Calculated properties

Formula  Space group  Method  Formation energy [eV/atom]
orthorhombic (NH4)2TiF5  Pnma, no. 62  r2SCAN+U+rVV10  -1.66
tetragonal Tm2Ni2Sn  P4/mbm, no. 127  r2SCAN  -0.63